DFT results

- Cu3Ga7Al4(NH3)4Te2Se16 (C2): rev-vdW-DF2 density 4.38 g/cm³, energy above competing phases 13 meV/atom
- Y2ScIrS6 (P2_1/c), point defect Ca_Y: the study of a defect (r2SCAN, against HSE06's band edges) defect's formation energy in mid-gap, under the growth that favours it 0.44 eV
- ordered In0.25Ga0.75N (Pmc2_1): r2SCAN meta-GGA formation energy -0.47 eV/atom
- (30-31)-oriented Y3SnN surface (P6_3/mmc): r2SCAN meta-GGA surface energy 0.99 J/m2
- SnGe9 (I-4), (231) surface: r2SCAN+rVV10 (remark: may be polar) surface energy 1.22 J/m2
- Ta4W3C6 (R3): r2SCAN meta-GGA net magnetic moment 0.00 μB/atom
- Lu3Mg2GaGe2O12 (I41/a), (001) surface: r2SCAN meta-GGA (remark: may be polar) surface energy 2.05 J/m2
- InTiS2 (R-3m): r2SCAN meta-GGA volume 21.4 Å³/atom